r2SCAN+rVV10 run on (110) ZnF2, reaction Zn* + 2 F* + 2 CO(g) → Zn vacancy + ZnF2(CO)2(g) at a top Zn atom (originally bonded to 5 F), 1.65 nm² cell (remark: not checked against measurements) finished: overall ΔE per removed atom = 3.44 eV
HSE06-D3(BJ)//r2SCAN+rVV10 run on SnF4(001), reaction Sn* + 4 F* + SiI4(g) → Sn vacancy + SnF3I(g) + SiFI3(g) at a top Sn atom (originally bonded to 6 F), 1.65 nm² cell (remark: r2SCAN+rVV10 missed its lab check on which materials etch) finished: overall ΔE per removed atom = 2.81 eV
RPBE//r2SCAN+rVV10 run on bulk NiCl2 crystal (R-3m), etch reaction NiCl2(s) + CF3COOH(g) → NiCl(CF3COO)(g) + HCl(g) (remark: only r2SCAN+rVV10 has a lab check's verdict) finished: overall ΔE per removed atom = 1.39 eV
rev-vdW-DF2//r2SCAN+rVV10 run on bulk CuCl2 crystal (C2/m), etch reaction CuCl2(s) + 2 H2(g) → CuH2(g) + 2 HCl(g) (remark: only r2SCAN+rVV10 has a lab check's verdict) finished: overall ΔE per removed atom = 3.94 eV
r2SCAN+rVV10 run on (010) surface of fluorinated β-Ga2O3, 11.6 F atoms/nm², reaction Ga* + 3 F* + 3 HCOOH(g) → Ga vacancy + Ga(HCOO)3(g) + 3 HF(g) at a top Ga atom (originally bonded to 3 F and 2 O), 1.37 nm² cell (remark: this method missed its lab check on which materials etch; the surface is metastable, as it has a lower form) finished: overall ΔE per removed atom = 4.24 eV
ωB97M-V//r2SCAN+rVV10 run on bulk MgF2 crystal (P42/mnm), etch reaction MgF2(s) + 2 HBr(g) → MgBr2(g) + 2 HF(g) (remark: only r2SCAN+rVV10 has a lab check's verdict) finished: overall ΔE per removed atom = 3.58 eV
ωB97M-V//r2SCAN+rVV10 run on HfF4 (amorphous), reaction Hf* + 4 F* + 2 HBr(g) → Hf vacancy + HfF2Br2(g) + 2 HF(g) at a top Hf atom (originally bonded to 6 F), 1.39 nm² cell (remark: r2SCAN+rVV10 missed its lab check on which materials etch; one site of one small amorphous model) finished: overall ΔE per removed atom = 3.42 eV
RPBE//r2SCAN+rVV10 run on chlorinated monoclinic HfO2(-111), with 9.2 Cl per nm², reaction Hf* + 4 Cl* + 2 HNMe2(g) → Hf vacancy + HfCl2(NMe2)2(g) + 2 HCl(g) at a top Hf atom (originally bonded to 4 O and 3 Cl), 1.31 nm² cell (remark: r2SCAN+rVV10 missed its lab check on which materials etch; includes the strain of a crowded layer; may include a rearrangement of the surface) finished: overall ΔE per removed atom = -0.62 eV
RPBE//r2SCAN+rVV10 run on AlOF (amorphous), reaction Al* + 3 F* + 2 NH3(g) → Al vacancy + AlF3(NH3)2(g) at a top Al atom (originally bonded to 4 F and 2 O), in a rebuilt form of the surface, 1.39 nm² cell (remark: not checked against measurements; one site of one small amorphous model) finished: overall ΔE per removed atom = 0.93 eV
ωB97M-V//r2SCAN+rVV10 run on BaF2(111), reaction Ba* + 2 F* + 2 Sn(acac)2(g) → Ba vacancy + Ba(acac)2(g) + 2 SnF(acac)(g) at a top Ba atom (originally bonded to 7 F), 1.48 nm² cell (remark: r2SCAN+rVV10 missed its lab check on which materials etch) finished: overall ΔE per removed atom = 5.20 eV
r2SCAN+rVV10 run on bulk YF3 (Pnma), etch reaction YF3(s) + 3 H2(g) → YH3(g) + 3 HF(g) finished: overall ΔE per removed atom = 12.28 eV
rev-vdW-DF2//r2SCAN+rVV10 run on fluorinated monoclinic ZrO2(-111) surface at a F coverage of 18.0 nm⁻², reaction Zr* + 4 F* + 4 HCOOH(g) → Zr vacancy + Zr(HCOO)4(g) + 4 HF(g) at a top Zr atom (originally bonded to already come out onto the surface, 6.4 Å from its site, and has 6 F), in a rebuilt form of the surface, 1.33 nm² cell (remark: r2SCAN+rVV10 missed its lab check on which materials etch; the surface has many rebuilt forms, and lower ones may exist; the surface is metastable, as it has a lower form) finished: overall ΔE per removed atom = 3.05 eV